{"formula": "monoclinic ZrO2", "sg": "P21/c, monoclinic", "case": "Pt incorporated on the Zr sublattice (Pt_Zr), charge +1, spin 1/2, about C1 symmetry, nucleus: Zr with 7 O at 2.03 to 2.38 Å, 2.38 Å from the atom with the most spin", "xc": "HSE06", "remark": "hardly checked against measurements for such a metal; the isotropic part lacks core polarization", "axial hyperfine parameter b of ⁹¹Zr (defined by A∥ = a + 2b) [MHz]": 0.34}